Simulation summary

Formula  Space group  System  Theory  Remark  Result
monoclinic Cu4O3(O2)  C2  -  r²SCAN+U+rVV10  -  theoretical density 6.16 g/cm3; energy above the convex hull of competing phases 82 meV atom⁻¹
rhombohedral BiGa2AsO6  R3  -  r2SCAN  -  r2SCAN-calculated ε_inf 3.94
orthorhombic KGe2SiP3  Pmc2_1  -  r2SCAN  -  theoretical density 2.89 g/cm3; energy above the convex hull of competing phases -4 meV atom⁻¹; E_coh per atom 3.67 eV atom⁻¹
trigonal GaAs3O6  P31c  N substitutional on O  r²SCAN+rVV10, against HSE06's band edges  relaxed again to an a axis 7% shorter than its try's  acceptor level above the VBM 1.92 eV; deepest defect transition level, from the nearer of the VBM and CBM 1.92 eV; photon energy at the acceptor emission maximum 1.88 eV; classical barrier for nonradiative carrier capture 1.20 eV